DFT results

Task: estimate the ωB97X-D3(BJ) result for gaseous NI3⁺ (doublet, cation of: nitrogen triiodide).
Answer: zero-point energy 0.126 eV

Task: estimate the ωB97X-D3(BJ) result for gaseous IrO2F2 (name: difluorodioxoiridium).
Answer: zero-point energy 0.260 eV, lowest harmonic wavenumber 49 cm-1 and highest harmonic wavenumber 1047 cm-1

Task: estimate the ωB97X-D3(BJ) result for gaseous ZnEt2(NH3) (name: amminediethylzinc).
Answer: zero-point energy 4.527 eV

Task: estimate the ωB97X-D3(BJ) result for gaseous HfCp2(OH) (name: bis(cyclopentadienyl)(hydroxo)hafnium).
Answer: zero-point energy 4.958 eV

Task: estimate the ωB97X-D3(BJ) result for gaseous Zr(NHMe)(OMe)3⁻ (doublet, anion of: trimethoxo(methylamido)zirconium) (remark: the ion is at best metastable).
Answer: zero-point energy 4.772 eV

Q: What does ωB97X-D3(BJ) give for gaseous GeMe2(OH)2⁺ (doublet, cation of: dihydroxydimethylgermane)?
A: The zero-point energy is 2.692 eV.

Task: estimate the ωB97X-D3(BJ) result for gaseous Te(NH2)⁻ (singlet, anion of: amidotellurium).
Answer: zero-point energy 0.677 eV

Task: estimate the ωB97X-D3(BJ) result for gaseous MoF5(OH) (name: pentafluoro(hydroxo)molybdenum).
Answer: zero-point energy 0.698 eV, lowest harmonic wavenumber 107 cm-1 and highest harmonic wavenumber 3882 cm-1

Task: estimate the ωB97X-D3(BJ) result for gaseous SiHClBr⁻ (singlet, anion of: bromochlorosilyl radical).
Answer: zero-point energy 0.269 eV

Task: estimate the ωB97X-D3(BJ) result for gaseous ZnEt(vinyl) (name: ethyl(vinyl)zinc).
Answer: zero-point energy 2.897 eV

Q: What does ωB97X-D3(BJ) give for gaseous GeCl2(OiPr) (name: dichloro(isopropoxo)germanium)?
A: The zero-point energy is 2.765 eV.

Q: What does ωB97X-D3(BJ) give for gaseous BeH2⁺ (doublet, in loosely held pieces, cation of: beryllium dihydride)?
A: The zero-point energy is 0.337 eV.